An O atom (bonded to 2 In and 1 Ga at 1.83 to 2.18 Å) in low-density amorphous structure of InGaZnO4 at 5.24 grams per cubic centimetre (defect-free, quenched sample 4) was studied in r2SCAN with semicore states (remark: such values missed their lab check; a learned potential made the glass), where its ¹⁷O QCC (C_Q) equals 5.24 MHz.